Calculated properties

| Crystal | Case | Theory | Remark | +2/0 CTL referenced to the VBM of amorphous InGaZnO$_{4}$ [eV] |
|---|---|---|---|---|
| Sn on Ga's site with added F near the interface of amorphous SiO2 on amorphous InGaZnO4 (model 2) | 2.5 Å into the amorphous InGaZnO4 from interface 1 | TASK | one site in one model; one charge is only metastable; the glass itself may hold the carrier; includes a wider rearrangement of the stack; its depth differs with its charge; the same calculation in HSE06 missed its lab check | -0.65 |